Computed values

Within MACE-MPA-0 (machine-learned potential), Ba1 Cu1 O3 Sr1 (#47) ((1+1) SL) is found to have a bulk modulus K of 88 GPa. RbKNb2O6 (Amm2) (2 + 2 superlattice) was studied in HSE06, where its theoretical band gap Eg equals 3.77 eV.